We ran HSE06 hybrid DFT on Cd₂HgS₂Se(100) in Cmc2₁ (12.6 Å thick) and found that its E_vac − E_VBM is 6.28 eV. When BaSF(100) in C2/m (8.8 Å thick) is calculated with vdW-DF3-opt1, the E_vac − E_VBM is 3.39 eV. We ran r2SCAN meta-GGA on Sc₂S₂Se(100) in Immm (7.4 Å thick) and found that its E_vac − E_VBM is 5.38 eV. When Cs₂InBiI₆(101̄0) in R3̄ (5.1 Å thick) is calculated with DFT (PBEsol), the E_vac − E_VBM is 4.94 eV. We ran DFT-LDA on Ba₂HgAsBi(110) in Cmc2₁ (9.2 Å thick) and found that its E_vac − E_VBM is 2.86 eV. We ran DFT (PBEsol) on MgCd₄Se₅(100) in I4̄ (9.6 Å thick) and found that its E_vac − E_VBM is 5.54 eV. We ran mBEEF on KSnF₃(101̄1) in R3̄ (21.4 Å thick) and found that its E_vac − E_VBM is 5.51 eV. We ran DFT (PBEsol) on the (001) surface of Rb2VSe5 in C2 (9.8 Å film) (remark: not the ground state) and found that its E_vac − E_VBM is 4.21 eV. We ran HISS+SOC on a nanosheet of TlCl₂Br in Cm (layer number N = 1) (remark: doubtful) and found that its E_vac − E_VBM is 8.63 eV. We ran DFT-LDA on the (010) surface of Sr2Zn3O5 in Immm (6.3 Å film) and found that its E_vac − E_VBM is 4.12 eV. We ran HISS on aragonite CaCO₃(001) in Pnma (7.9 Å thick) and found that its E_vac − E_VBM is 6.95 eV. When a nanosheet of GeI₂ in P3̄m1 (layer number N = 1) is calculated with HSE12s, the E_vac − E_VBM is 6.37 eV.